Calculated properties

Q: What does HSE06 give for Ca2Mg4NiS7 [R-3m]?
A: The calculated least direct gap is 2.96 eV.

Task: estimate the HSE06 result for NaAg2Cu2Fe5Se10 [P222].
Answer: calculated least direct gap 1.74 eV and calculated band gap with spin-orbit coupling 1.63 eV

Task: estimate the HSE06 result for V3O4 [I41md].
Answer: calculated least direct gap 1.71 eV, density 5.13 g/cm³ and energy above competing phases 68 meV/atom

Q: What does r2SCAN+rVV10 give for SrC6F36P2 [R-3]?
A: The calculated least direct gap is 8.81 eV.

Task: estimate the r2SCAN+rVV10 result for CdBi2Se4 [R-3m].
Answer: calculated least direct gap 0.75 eV

Task: estimate the r2SCAN result for Mo3Y2N6 [Pbcn].
Answer: calculated least direct gap 0.62 eV

Task: estimate the HSE06 result for SnSiSe3 [Cc].
Answer: calculated least direct gap 1.47 eV and calculated band gap with spin-orbit coupling 1.29 eV

Task: estimate the HSE06 result for NO2 [R-3].
Answer: calculated least direct gap 2.78 eV